Simulation summary

Compound  Symmetry  System  Method  Remark  Result
HfPdCuSi2  I-4m2  -  r2SCAN  -  average volume per atom 14.8 Å^3/atom
RhNbO4  P2/c  (001) surface, 5.1 Å film  HSE06  -  VBM depth below vacuum 6.74 eV
SrHfPd2  P4/mmm  (110) surface, 9.6 Å film  PBEsol  -  workfunction 2.98 eV
Y2Ni2Ga  Immm, orthorhombic  -  r2SCAN  -  mean density of states in a window of roughly ±0.4 eV centred on EF 0.702 states/eV per atom
Cd2GeAs4  Pnma, orthorhombic  Ge-site Sb, 1 in 4  r2SCAN  doubtful  substitution energy E_sub 0.90 eV
InS  R-3m, rhombohedral  sheet, 4 layers  r2SCAN+D3(BJ)-ATM+SOC  -  VBM depth below vacuum 6.13 eV
SrCo2N2  I4/mcm  -  r2SCAN+rVV10  -  average volume per atom 14.7 Å^3/atom
GaAl3As2Sb2  R3m  neutral Ga-on-Sb antisite (next to 3 Al and 1 Ga), 32-atom cell  HSE06  -  theoretical energy separation between the highest filled and lowest empty states 0.000 eV